Calculated properties

crystal  symmetry  system  theory  remark  result
hexagonal ZnO  P63mc, hexagonal  substitutional Mg solute on the Zn site at the (0001) growth fault (I1), q = 0  r2SCAN  -  Bader charge of Mg (on the site nearest the fault plane) 1.74 e; distance from Mg to its nearest atom (on the site nearest the fault plane) 1.962 Å; Bader charge of Mg (far from the fault) 1.74 e; distance from Mg to its nearest atom (far from the fault) 1.962 Å; relaxation volume (far from the fault) 0.0 Å³
monoclinic ZrO2  P21/c, monoclinic  magnesium-for-zirconium substitution, charge 0, atom: Mg with 7 O at 2.04 to 2.36 Å, part of the defect  r2SCAN  -  Bader charge of Mg (ground state) 1.71 e
Mg interstitial in amorphous SiBCN with an H content of 8%  -  0 charge state, average over supercells  r2SCAN  the glass is a bond-switching model; the guest binds to a flaw of the glass in some cells  Bader charge of Mg (at the start of migration) 1.72 e; net spin moment (at the start of migration) 0 μB; distance from Mg to its nearest atom (at the start of migration) 2.05 Å; strain energy of the glass (at the start of migration) 2.34 eV
cubic Nb  Im-3m, cubic  Mg_Nb at the unstable stacking fault along the 1/2[1-11] slip path on (110)  r2SCAN  -  Bader charge of Mg (on the site nearest the fault plane) 1.48 e; distance from Mg to its nearest atom (on the site nearest the fault plane) 2.887 Å; Bader charge of Mg (far from the fault) 1.50 e; distance from Mg to its nearest atom (far from the fault) 2.931 Å; relaxation volume (far from the fault) 1.7 Å³
interstitially incorporated Mg in amorphous AlN  -  +2 charge state, average over supercells  r2SCAN  a learned potential made the glass  Bader charge of Mg (at the start of migration) 1.69 e; net spin moment (at the start of migration) 0 μB; distance from Mg to its nearest atom (at the start of migration) 2.00 Å; strain energy of the glass (at the start of migration) 2.13 eV
Mg atom occupying an Ta site in amorphous Ta2N  -  avg. over sites  r2SCAN  a learned potential made the glass  Bader charge of Mg 1.64 e; Bader volume of Mg 5.0 Å³; magnetic moment of Mg 0.0 μB; distance from Mg to its nearest atom 2.08 Å
interstitially incorporated Mg in amorphous LaAlO3  -  net charge 0, mean of per-cell minimum-energy sites  r2SCAN  a learned potential made the glass; charge or spin leaves the guest in some cells  Bader charge of Mg 1.40 e; net spin moment 0 μB
anatase TiO2  I41/amd  F on O's site next to Mg on Ti's site, charge -1, atom: Mg with 5 O at 1.99 to 2.10 Å and 1 F at 2.09 Å, part of the defect  r2SCAN  -  Bader charge of Mg (ground state) 1.69 e
MgO  Fm-3m  vacancy of O, charge +2  r2SCAN  -  Bader charge of Mg (mean over 6 atoms 2.3 Å from the defect's centre) 1.65 e; Bader charge of O (mean over 10 atoms 2.9 Å from the defect's centre) -1.67 e
one Mg atom on free-standing monolayer h-BN with a six-atom hole (one ring) whose 6 rim atoms each carry one H  -  adsorbed state, relaxed  r²SCAN+rVV10  -  Bader charge of Mg 0.08 e; Hirshfeld moment of Mg 0.00 μB; net spin moment 0 μB; shortest Mg-H distance 3.53 Å; shortest Mg-N distance 4.08 Å; shortest Mg-B distance 4.12 Å
interstitially incorporated Mg in amorphous TaN  -  starting positions at the largest voids, after relaxation, mean over sites  r2SCAN  a learned potential made the glass  Bader charge of Mg (at the easiest hop's saddle) 1.67 e; Bader volume of Mg (at the easiest hop's saddle) 5.2 Å³; magnetic moment of Mg (at the easiest hop's saddle) 0.0 μB; distance from Mg to its nearest atom (at the easiest hop's saddle) 1.97 Å
hexagonal AlN  P63mc, hexagonal  (10-10) cleavage with Mg replacing Al atoms at the fracture plane, wurtzite phase, Mg areal density 1.62 nm⁻² (1 per 4 in-plane primitive cells), neutral supercell, cleavage plane between atomic layers separated by 1.79 Å, mixed Al/N termination on each side, Mg in the uncleaved crystal  r2SCAN  -  Bader charge of Mg 1.61 e; shortest Mg-N distance 2.007 Å; magnetic moment of Mg 0.01 μB; expansion normal to the sheet 0.06 Å
RuAl  Pm-3m  Mg migration by the vacancy mechanism, on Al's site, paired with a vacancy of Al  r2SCAN  a structure wasn't relaxed in its final electronic state  Bader charge of Mg (in the lowest state) 1.59 e; magnetic moment of Mg (in the lowest state) 0.0 μB; relaxation volume (in the lowest state) 1.9 Å³; shortest Mg-Ru distance (in the lowest state) 2.61 Å; shortest Mg-Al distance (in the lowest state) 2.94 Å
extra Mg atom in fluorosilicate glass (SiOF) with 7% F  -  net charge +2, mean of per-cell minimum-energy sites  r2SCAN  the glass is a bond-switching model  Bader charge of Mg 1.80 e; net spin moment 0 μB
extra Mg atom in porous organosilicate glass (SiCOH) with two methyl groups to three Si  -  net charge 0, mean of per-cell minimum-energy sites  r2SCAN  the glass is a bond-switching model  Bader charge of Mg 1.69 e; net spin moment 0 μB
Ta  Im-3m  Mg on Ta's site at the coherent twin boundary on (112), after sliding sideways from the ideal structure  r2SCAN  -  Bader charge of Mg (on the site nearest the fault plane) 1.53 e; distance from Mg to its nearest atom (on the site nearest the fault plane) 2.893 Å; Bader charge of Mg (far from the fault) 1.53 e; distance from Mg to its nearest atom (far from the fault) 2.924 Å; relaxation volume (far from the fault) 1.4 Å³
cubic Ag  Fm-3m, cubic  substitutional Mg on the Ag site at the (111) intrinsic stacking fault  r²SCAN (VASP)  -  Bader charge of Mg (on the site nearest the fault plane) 1.5 e; shortest Mg-Ag distance (on the site nearest the fault plane) 2.901 Å; displacement of Mg off its site (on the site nearest the fault plane) 0.00 Å; Bader charge of Mg (far from the fault) 1.5 e; shortest Mg-Ag distance (far from the fault) 2.901 Å; displacement of Mg off its site (far from the fault) 0.00 Å
an extra Mg atom in densified amorphous SiO2  -  charge +2, mean over cells  r2SCAN  the glass is a bond-switching model  Bader charge of Mg (at the transition state of migration) 1.80 e; net spin moment (at the transition state of migration) 0 μB; distance from Mg to its nearest atom (at the transition state of migration) 1.99 Å; strain energy of the glass (at the transition state of migration) 1.98 eV
a-SiO2 with OH coverage of 4.1 nm⁻²  -  Mg atom (bonded to 4 O of the surface) of the adsorbed product of the step O-H* + O-Mg(C5H5)* → (O)2Mg* + CpH (earlier: MgCp2 binds at O-H and loses Cp as CpH), θ = 0.69 nm⁻²  r²SCAN on r²SCAN+rVV10 geometries  one small patch, and a learned potential made the glass; the surface is metastable, as it has a lower form; the product may have lower forms  Bader charge of Mg (ground state) 1.71 e; Bader charge of Mg (with the core hole, counting its charge) 2.33 e; adsorbate's gain of Bader electrons with the core hole (which overstates the charge transfer) 0.38
cubic AlSb  F-43m, cubic  substitutional Mg on the Al site at the (111) intrinsic stacking fault, q = -1  r²SCAN (VASP)  -  Bader charge of Mg (on the site nearest the fault plane) 1.5 e; shortest Mg-Sb distance (on the site nearest the fault plane) 2.766 Å; displacement of Mg off its site (on the site nearest the fault plane) 0.01 Å; Bader charge of Mg (far from the fault) 1.5 e; shortest Mg-Sb distance (far from the fault) 2.755 Å; displacement of Mg off its site (far from the fault) 0.00 Å
interstitially incorporated Mg in amorphous W2N  -  starting positions at the largest voids, after relaxation, mean over sites  r2SCAN  a learned potential made the glass  Bader charge of Mg (at rest) 1.68 e; Bader volume of Mg (at rest) 4.9 Å³; magnetic moment of Mg (at rest) 0.0 μB; distance from Mg to its nearest atom (at rest) 2.07 Å
monoclinic HfO2  P21/c  Mg on Hf's site next to a vacancy of O, charge -2, on the O site with 4 Hf at 2.14 to 2.25 Å, atom: Mg with 6 O at 2.02 to 2.44 Å, part of the defect  r2SCAN  the vacancy's electrons may be shared out unevenly  Bader charge of Mg (ground state) 1.70 e
interstitially incorporated Mg in amorphous Al2SiO5  -  +2 charge state, average over supercells  r2SCAN  a learned potential made the glass  Bader charge of Mg (at the transition state of migration) 1.77 e; net spin moment (at the transition state of migration) 0 μB; distance from Mg to its nearest atom (at the transition state of migration) 2.00 Å; strain energy of the glass (at the transition state of migration) 4.00 eV
Mo  Im-3m  Mg on Mo's site at the coherent twin boundary on (112)  r2SCAN  -  Bader charge of Mg (on the site nearest the fault plane) 1.56 e; distance from Mg to its nearest atom (on the site nearest the fault plane) 2.778 Å; Bader charge of Mg (far from the fault) 1.56 e; distance from Mg to its nearest atom (far from the fault) 2.776 Å; relaxation volume (far from the fault) 0.8 Å³